formula; symmetry; case; functional; result
TiP2; Pnma, #62; (210) slab, top layer half a plane of P, then P; r2SCAN; outward displacement of the outermost P atoms relative to the slab centre -0.03 Å
KAlTe2; I4/mcm, #140; (101) slab, top layer Te, then KAl; r²SCAN+rVV10; outward displacement of the outermost Te atoms relative to the slab centre 0.25 Å
CoPt; Pmma, #51; (001) slab, top layer Co, then Pt; r2SCAN; outward displacement of the outermost Co atoms relative to the slab centre -0.20 Å
Mg2(BO3)F; Pnma, #62; (110) slab, top layer half a plane of O2F2, then Mg; r2SCAN; "outward displacement of the outermost O atoms relative to the slab centre 0.07 Å; outward displacement of the outermost F atoms relative to the slab centre 0.26 Å"
MnIr2Te6; C2/m; (010) surface, ending in MnIr2Te6 over MnIr2Te6; r2SCAN; "outward displacement of the outermost Ir atoms relative to the slab centre -0.32 Å; outward displacement of the outermost Mn atoms relative to the slab centre -0.22 Å"
Ag3Sn; I4/mmm; (112) surface, ending in Ag3Sn over Ag3Sn; r2SCAN; "outward displacement of the outermost Ag atoms relative to the slab centre -0.01 Å; outward displacement of the outermost Sn atoms relative to the slab centre 0.12 Å"
soda niter (NaNO3); -; (0001) slab, top layer half a plane of Na, then NO3; r2SCAN; outward displacement of the outermost Na atoms relative to the slab centre -0.14 Å
AgNb2PS10; C2/c, #15; (110) slab, top layer S, then AgS3, P, Ag and S; r²SCAN+rVV10; outward displacement of the outermost S atoms relative to the slab centre 0.06 Å
CaLa5In3; P-62m, #189; (10-11) slab, top layer half a plane of LaIn, then La; r2SCAN; "outward displacement of the outermost In atoms relative to the slab centre -0.47 Å; outward displacement of the outermost La atoms relative to the slab centre -0.22 Å"
ferroelectric LiNbO3; R3c, #161; (11-20) slab, top layer half a plane of O, then half a plane of O and O; r2SCAN; outward displacement of the outermost O atoms relative to the slab centre -0.03 Å
X2-Er2SiO5; -; (001) slab, top layer Er, then O, O, O, Er and 2 O; r2SCAN; outward displacement of the outermost Er atoms relative to the slab centre -0.42 Å
rhombohedral beta-CuSCN; -; (11-20) slab, top layer CuSCN, then CuSCN; r2SCAN; "outward displacement of the outermost Cu atoms relative to the slab centre -0.71 Å; outward displacement of the outermost N atoms relative to the slab centre -0.33 Å; outward displacement of the outermost C atoms relative to the slab centre -0.15 Å; outward displacement of the outermost S atoms relative to the slab centre 0.18 Å"
Zr4CuSi4; C2/m, #12; (001) slab, top layer half a plane of Cu, then ZrSi; r2SCAN; outward displacement of the outermost Cu atoms relative to the slab centre -0.44 Å
Ag2GaAlO4; P-3m1, #164; (10-11) slab, top layer half a plane of Ga, then O; r2SCAN; outward displacement of the outermost Ga atoms relative to the slab centre -0.35 Å
SbSe2; C2/m, #12; (31-2) slab, top layer Se, then Se, Se and SbSe; r²SCAN+rVV10; outward displacement of the outermost Se atoms relative to the slab centre 0.01 Å
Pt2In3; P-3m1; (10-10) surface, ending in half a plane of In over PtIn; r2SCAN; outward displacement of the outermost In atoms relative to the slab centre 0.04 Å